{"compound": "surface-bound Al(CH3CH(CH2)CH3)3Cl on NiAl(100) with aluminum termination", "method": "r2SCAN+rVV10//rev-vdW-DF2", "remark": "the same calculation in rev-vdW-DF2 missed its lab check", "E_f (vs. Al(s), CH4(g), HCl(g), H2(g)) [eV]": 4.99}
{"compound": "HCOO on Cp-precovered Ru(10-15) (1.8 Cp/nm²)", "system": "in-plane cell area 1.69 nm²", "method": "RPBE//rev-vdW-DF2", "remark": "the same calculation in rev-vdW-DF2 missed its lab check on clean surfaces", "formation energy relative to H2O(g), CH4(g) and H2(g) [eV]": 0.78}